1. monoclinic La8RuIrPt2 (No. 10), neutral La vacancy defect (VLa) (next to 1 Ir and 2 Pt), 24-atom cell, from the pure elements: GGA-PBEsol formation energy 2.4 eV
2. triclinic Ca2Zn2As3 (No. 2), neutral Ca vacancy defect (VCa) (10-fold site), 28-atom cell, from the pure elements: OFR2 (remark: doubtful: it includes the strain energy of another functional's geometry) formation energy 3.9 eV